Ag3Au (space group Pmm2) by HSE06 (remark: doubtful: it includes the strain energy of another functional's geometry) => formation energy -0.02 eV/atom
Bi2NaO4Rb (space group C2) by r2SCAN => formation energy -1.43 eV/atom
CdCuSr2 (space group R3m) by vdW-DF-cx => formation energy -0.07 eV/atom
IrV7 (space group I4/mmm) by r2SCAN => formation energy -0.31 eV/atom
RhTi3 (space group Fm-3m) by MACE-MPA-0 (machine-learned potential) (remark: not the ground state) => formation energy -0.37 eV/atom
Hf2MoN2V (space group Pm) by HSE06 (remark: doubtful: it includes the strain energy of another functional's geometry) => formation energy -0.93 eV/atom
Cd5SSeTe3 (space group Cm) by MS-PBEl (remark: doubtful: it includes the strain energy of another functional's geometry) => formation energy -0.49 eV/atom
O8P2PbZr (space group P-3m1) by SevenNet-0 (machine-learned potential) => formation energy -2.45 eV/atom